Calculated properties

the second intermediate in the aqueous cleavage of the Si-H bond of Si(BH3⁻)(SiH3)(OH)-H (a cluster model of silicon with boron) by OH⁻, 3 further explicit waters, etchant at 1 mol/L, associative path; at this point: with the bond broken and a new group on the center
functional: B3LYP-D4/C-PCM
remark: continuum solvation is poor at so high a charge
Si-H bond distance (bond to the leaving group): 3.563 angstrom

bare TiN(100), reaction Ru(C6H6)(chd) → Ru(chd)* + C6H6* (Ru(C6H6)(chd) = (benzene)(1,3-cyclohexadiene)ruthenium) at a full inhibitor layer of bis(dimethylamino)dimethylsilane (bound by SiMe2(NMe2)2 → SiC4H12N* + C2H6N*; 1.1 per nm²), 1.78 nm² cell, gas at 10 Pa
functional: transition-state theory on optB88-vdW//r2SCAN+rVV10
remark: not checked against measurements; a by-product's leaving isn't counted; an unconfirmed saddle; its electronic state is in doubt; the product can fall back, so it assumes a further step that takes 1 s; with estimated vibrations
log10 of the net turnover frequency in s⁻¹ at 150 °C, neglecting competing reactions: -11.5
log10 of the net turnover frequency in s⁻¹ at 250 °C, neglecting competing reactions: -9.7
log10 of the net turnover frequency in s⁻¹ at 350 °C, neglecting competing reactions: -9.8

Ni3Ti-type Pd3Ti, r2SCAN structure
functional: DFT-r2SCAN
ballistic-limit conductance per cross-sectional area, current crossing the (0001) plane: 0.251 ×10¹⁵ S/m²
ballistic-limit conductance per cross-sectional area, current crossing the (10-10) plane: 0.177 ×10¹⁵ S/m²
ballistic-limit conductance per cross-sectional area, current crossing the (11-20) plane: 0.179 ×10¹⁵ S/m²
ballistic-limit conductance per cross-sectional area, current crossing the (10-11) plane: 0.193 ×10¹⁵ S/m²

atomic Br adsorbed on bare Cu(111), coverage 1.14 per nm²
functional: r2SCAN+rVV10
adsorbate charge state from Bader charge analysis (net charge, electron gain negative): -0.45 e
work function change upon adsorption: 0.00 eV
absolute Hirshfeld spin moment of the adsorbate: 0.00 μ_B

gas-phase dissociation ZrCl2(OMe)2 → ZrCl2(OMe) + OCH3
functional: B2GP-PLYP-D3(BJ)//ωB97X-D3(BJ)
remark: not checked against measurements
energy required to break the bond at T = 0 K: 5.03 eV

amorphous InGaZnO4, Zn atom (bonded to 3 O; 2.81 Å from the defect) at an O vacancy holding two H (charge +2; as one H on metal and a hydroxyl; the missing O was bonded to 2 Ga and 1 Zn; nearest metals Ga at 2.0 Å, Zn at 2.1 Å, Ga at 2.5 Å, Ga at 3.1 Å and In at 3.4 Å)
functional: DFT-r2SCAN
remark: not checked against measurements; a learned potential made the glass; without the cell's charged background, about 0.2 eV higher per unit of positive charge; with the core hole its sign may differ
Zn 1s binding energy shift in the initial-state approximation, relative to the Zn mean in the pristine film: 0.94 eV
initial-state Zn 1s core-level binding energy shift relative to the same atom in the defect-free structure: 0.14 eV

elementary step IrH(PF3)2* + * → IrH(PF3)* + PF3* on Ir(111)
functional: rev-vdW-DF2
remark: the saddle has no imaginary mode on a rigid slab
d(Ir–P) at the transition state for the bond being cleaved: 2.60 angstrom
net QTAIM charge on the adsorbate in the transition state: -0.02 e
ZPE difference between transition state and initial state: -0.03 eV

4H-carborundum, Zn(C) defect, 4H polytype, hexagonal (h) C site, charge -1, 1 unpaired electron, no free-carrier scattering, 1e20 defects/cm³
functional: PBEsol (partly with r2SCAN force constants) + T-matrix and Boltzmann transport
remark: the same calculation in r2SCAN missed its lab check on dopants that give free carriers; the defect's scattering is probably a little low; leaves out scattering by the defect's spin or reorientation; rough, as its electronic state depends on the k-points; sensitive to a small gap between the defect's levels
lattice thermal conductivity perpendicular to the c axis at room temperature: 107 W/m·K
c-axis lattice thermal conductivity κ_L at room temperature: 110 W/m·K

Ru(0001) surface alloy with 25 at.% Mn in the outermost layer
functional: RPBE
remark: the added element's arrangement is assumed
work function: 4.65 eV

conversion of adsorbed Ti(N(CH3)2)2Cl2 and Al(CH3)2Cl species into adsorbed Ti(N(CH3)2)2Cl and Al(CH3)2Cl2 species on γ-TiAl(110) with Al termination
functional: rev-vdW-DF2
remark: close to its periodic image, so may depend on the cell's size; further bonds break past the saddle
d(Ti–Cl) at the transition state for the bond being cleaved: 3.95 angstrom
length of the forming Cl-Al bond in the transition state: 3.14 angstrom
magnitude of the TS imaginary frequency with the slab atoms held fixed: 40 cm⁻¹
net QTAIM charge on the adsorbate in the transition state: -2.81 e
ZPE difference between transition state and initial state: -0.02 eV

amorphous SiO2 of ordinary density, built by bond switching, one He atom
functional: PBE0-D3(BJ) on r2SCAN+rVV10 geometries
remark: not checked against measurements; the glass is a bond-switching model
insertion energy at the most favorable site (from the gas phase, negative when bound, median across 5 cells): -0.05 eV

pristine Co(0001), Si atom (in H5NSi3; bonded to 2 H and N, and to 3 Co of the surface; one of 2 alike) of reacted trisilylamine (split into H8NSi3 (on Co) and H (on Co)), coverage 1.19 per nm²
functional: r2SCAN ΔSCF on r2SCAN+rVV10 geometries
remark: not checked against measurements; other products may be lower
Si 2p3/2 XPS chemical shift vs. Si bonded to 3 H and N in the free SiH3(NSi2H6) molecule, corrected by adding the work function of the surface without the adsorbate: -2.11 eV
initial-state part of the Si 2p3/2 shift (relative to Si bonded to 3 H and N in gaseous SiH3(NSi2H6), after adding the adsorbate-free surface's work function): 1.11 eV
final-state (screening) part of the Si 2p3/2 shift (relative to Si bonded to 3 H and N in gaseous SiH3(NSi2H6), after adding the adsorbate-free surface's work function): -3.22 eV